DFT results

compound	symmetry	system	functional	remark	result
reaction CH$_{3}$C(N)NCHO* + O* → CH$_{3}$C(N)NCO* + OH* on the Cu(111) surface	-	-	optB88-vdW//rev-vdW-DF2	not checked against measurements	reaction energy with each species adsorbed separately -0.03 eV
reaction Ru(CH3C(O)CHC(CH2)O)(acac)(CO)2* → Ru(acac)(CO)2* + CH3C(O)CHC(CH2)O* on Ru(0001)	-	acac: acetylacetonate	harmonic transition-state theory on rev-vdW-DF2	this method missed its lab check on barriers; no saddle, as the path falls straight to the products	log10 of the forward rate constant in s⁻¹ at 200 °C 7.9; log10 of the forward rate constant in s⁻¹ at 300 °C 8.6; log10 of the forward rate constant in s⁻¹ at 400 °C 9.1; log10 of the backward rate constant in site⁻¹ s⁻¹ at 300 °C and unit coverages 4.0
Si-O scission by HF (aqueous, HSQ cluster model SiH(OSiH$_{3}$)$_{2}$-OSiH$_{3}$)	-	associative attack at 1 molar etchant, with 3 more water molecules included explicitly	ωB97M-V/C-PCM//B3LYP-D4	this method missed its lab check	ΔG of the reactant complex vs. separated reactants (25 °C) 43.0 kJ/mol; Gibbs free energy of the first transition state (Si-F bond formation and H transfer) relative to the separated reactants at 25 °C 70.8 kJ/mol; free energy of intermediate 1 (adduct) at 25 °C with respect to the separated reactants 58.7 kJ/mol; ΔG(IM2) relative to isolated reactants (adduct, T = 25 °C) 46.8 kJ/mol; Gibbs free energy of TS3 (Si-O bond cleavage) relative to the separated reactants at 25 °C 48.2 kJ/mol; Gibbs free energy of the product complex relative to the separated reactants at 25 °C 31.7 kJ/mol
tantalum triselenide (TaSe$_{3}$)	#11	r2SCAN-optimized geometry with lattice parameters b < a < c	HSE	without dispersion, so weakly bound layers or chains may lie too far apart; its Fermi surface is small, so slight doping could change this greatly	resistivity × mean free path (constant MFP, based on direction-averaged conductivity) 725 ×10⁻¹⁶ Ω m²
amorphous 4:1:1 indium-gallium-zinc oxide	-	Zn atom (bonded to 4 O; to 5 O without the defect; 2.09 Å from the defect) at an O vacancy (charge +2; the missing O was bonded to 3 In and 1 Zn; nearest metals Zn at 2.1 Å, In at 2.4 Å, In at 2.7 Å, In at 2.8 Å and Ga at 3.2 Å)	r²SCAN	not checked against measurements; a learned potential made the glass; includes a lasting rearrangement of the glass; without the cell's charged background, about 0.2 eV higher per unit of positive charge; with the core hole its sign may differ	initial-state Zn 1s core-level shift (CLS) from the mean Zn binding energy in the defect-free film 0.29 eV; initial-state Zn 1s core-level shift (CLS) from the same atom's binding energy in the pristine structure 0.42 eV
CH$_{2}$CH$_{2}$I* dissociation to C$_{2}$H$_{4}$* + I* at the (111) surface of iridium	-	-	RPBE//rev-vdW-DF2	not checked against measurements	reaction energy with each species adsorbed separately -1.31 eV
nitrogen substituting for oxygen in amorphous indium gallium zinc oxide (In:Ga:Zn = 3:1:2)	-	on a fourfold-coordinated O site with In neighbors at 2.10, 2.18, 2.21 and 2.27 Å in the defect-free host	HSE06 (relaxed in HSE06)	a learned potential made the glass; not checked against measurements, and a related check on crystals missed; one site in one model; includes a lasting rearrangement of the glass	transition level ε(+1/0) measured down from the CBM 0.46 eV; transition level ε(+1/-1) measured from the VBM 1.54 eV; transition level ε(+1/0) measured from the VBM 1.73 eV
Ruddlesden-Popper Sr2TiO4 with 1 Zr for Ti in 4 formula units	-	stress-free, space group P4/m	r2SCAN+rVV10	not checked against measurements	average Sr–ligand bond length 2.665 Å; d$_{min}$ of Sr bonds 2.441 Å; effective coordination number (ECoN) of Sr 8.2; maximum Sr displacement from the ideal position 0.12 Å; average Zr–ligand bond length 2.063 Å; d$_{min}$ of Zr bonds 2.041 Å
Mo at the Rh(111)/α-quartz SiO$_{2}$(0001) coincidence interface with O-terminated SiO$_{2}$	-	areal solute density 1/0.81 nm⁻², commensurate 13:4 surface cells, θ = 13.9°, ε(SiO$_{2}$) = -1.5%, -1.5%	r²SCAN	not checked against measurements; an idealized interface, with no sites tried inside the SiO2	E$_{seg}$ at the most favorable segregation site, relative to a substitutional site in bulk Rh (negative if bound) -1.08 eV
O-site F in amorphous In-Zn mixed oxide ([In]:[Zn] = 1:3)	-	charge +1, as a fluoride ion, with F bonded to Zn at 2.07 Å, Zn at 2.14 Å, In at 2.25 Å	r²SCAN	a learned potential made the glass	largest harmonic vibrational wavenumber with only the defect atoms free to move 356 1/cm; net charge on that F (Bader partitioning) -0.80 e
the gas-phase reaction GaMe2Cl + HF → GaMeFCl + CH4	-	-	r2SCAN-D4//PBE0-D3(BJ)	-	enthalpy change of the reaction at 298 K -102.0 kJ/mol
alpha-gallium mononitride	-	substitutional fluorine on the nitrogen site paired with substitutional fluorine on the nitrogen site, lowest-energy structure taken separately for each charge	HSE	the pair may not be bound; its two charges lie on unlike sites or axes; not checked against measurements	transition level ε(+4/+2) measured from the VBM 1.33 eV; pressure dependence of the (+4/+2) level above E$_{V}$, d(E$_{T}$ − E$_{V}$)/dP -15 meV/GPa; pressure dependence of the (+4/+2) level depth below E$_{C}$, d(E$_{C}$ − E$_{T}$)/dP 53 meV/GPa
O in place of one Si atom 3.2 Å below the Si-terminated Mo3Si(110) surface	-	O relaxes off the site	BEEF-vdW on rescaled rev-vdW-DF2 geometries	the same calculation in rev-vdW-DF2 missed its lab check on pure metals	substitution energy of O for Si (O referenced to gas-phase H$_{2}$O minus H$_{2}$, Si to solid Si) 4.14 eV
initially clean amorphous HfO$_{2}$ with 0.8 O atoms per nm² each replaced by 2 Cl	-	in-plane supercell area: 1.20 nm2	r2SCAN+rVV10	one patch of a glass that a learned potential made	mean Bader charge before modification of surface Hf bonded to 1 Cl of the added atoms 2.68 e; mean net atomic charge (Bader) after modification, surface Hf with 1 added Cl neighbors 2.68 e; mean d(Hf–O) of intact back bonds, pre-modification, surface Hf receiving 1 added Cl 2.149 Å; mean interatomic distance along intact Hf–O back bonds in the modified surface, for surface Hf binding 1 added Cl 2.118 Å
single adatom of Cu on Co(0001) with one quarter of its top-layer sites taken by Sn	-	-	transition-state theory on RPBE	not checked against measurements; the added element's arrangement is assumed	adatom hop rate per path along the easy diffusion direction at 25 °C 360000 s⁻¹; adatom hop rate per path along the easy diffusion direction at 100 °C 8.3e+06 s⁻¹; adatom hop rate per path along the easy diffusion direction at 250 °C 2.9e+08 s⁻¹; adatom hop rate per path along the easy diffusion direction at 400 °C 2.1e+09 s⁻¹
clean TiN(100) surface	-	reaction Ru(EtCp)(dmpd) → Ru(EtCp)* + dmpd* (Ru(EtCp)(dmpd) = (2,4-dimethylpentadienyl)(ethylcyclopentadienyl)ruthenium) at a full inhibitor layer of acetic acid (bound by AcOH → C2H3O2* + ½ H2; 5.6 per nm²), 1.78 nm² surface unit cell, gas-phase pressure of 10 Pa	transition-state theory on r2SCAN+rVV10	not checked against measurements; from a constrained structure, not a true saddle; its electronic state is in doubt; with estimated vibrations	lg(A/s⁻¹) for the forward reaction of the adsorbed reactant, T = 250 °C 13.6; log10 of the surface reaction rate constant relative to the adsorbed state, k in s⁻¹, T = 250 °C -55.2
antipolar orthorhombic (Pbca) Hf0.5Zr0.5O2 with Y on 6.25% of the cation sites, Ge on 3.12% of the cation sites and compensating vacancies on 1.56% of the O sites	-	stress-free, one quasi-random Zr15Hf14Y2GeO63 cell	r2SCAN+rVV10	-	Ge effective coordination number 5.7; mean bond distance of Ge to its bonded neighbours 1.921 Å; O effective coordination number 3.3; mean bond distance of O to its bonded neighbours 2.128 Å
N(CH3)3 adsorbed on Al/Rh-terminated RhAl(110)	-	-	detailed balance with unit sticking on rev-vdW-DF2	this method missed its lab check on binding energies	base-10 logarithm of the desorption rate constant in s⁻¹ at 200 °C 6.7; base-10 logarithm of the desorption rate constant in s⁻¹ at 300 °C 8.4; base-10 logarithm of the desorption rate constant in s⁻¹ at 400 °C 9.5
a Ge dangling bond (backed by two Ge and one O) near the interface of SiO2 on Ge(001)	-	0.6 Å into the Ge from interface 1, total charge 0, reaction: Ge• + HF → Ge-F + H	HISS	one path at one site in one model; the released atom ends up bonded, not free; not checked against measurements	E$_{FS}$ relative to neutral DB + HF(g) 0.44 eV; ΔE(∞), reactants and products each at infinite separation 0.93 eV
gaseous Cu(CO)2	-	name: dicarbonylcopper	ωB97M-V//ωB97X-D3(BJ)	-	E(cation//cation) − E(cation//neutral) -0.22 eV; energy of the relaxed anion relative to the anion at the neutral geometry -0.07 eV
Br + Hg system (two neutral atoms in free space)	-	lowest state identified, atoms colliding head-on, vs. initial relative kinetic energy	scalar-relativistic ωB97M-V	not checked against measurements	minimum approach distance at an energy of 1000 eV 0.705 Å; minimum approach distance at an energy of 3000 eV 0.515 Å
hydroxylated monoclinic ZrO$_{2}$(-111) surface (4.5 bridging OH/nm²)	-	O atom (bonded to H and C, and to Zr of the surface; donating an H bond to O) of intact adsorbed EtOH, surface coverage 0.75 nm⁻²	PBEsol ΔSCF on r2SCAN+rVV10 geometries	not checked against measurements; a bond of the surface opens	core-level O 1s binding-energy shift (relative to O bonded to H and C in gaseous EtOH) -1.59 eV
Al(hfac) adsorbed on Rh(111)	-	hfac: hexafluoroacetylacetonate	rev-vdW-DF2	-	longest C-F bond length in the adsorbate 1.36 Å
TaN(001)/a-HfO$_{2}$/TaN(001) stack	-	N atom (bonded to 5 Ta at 2.20 to 2.24 Å; in the electrode's outer plane) in a stack	r²SCAN	one small model of the interface	Bader partial charge q of nitrogen (ground state) -1.73 e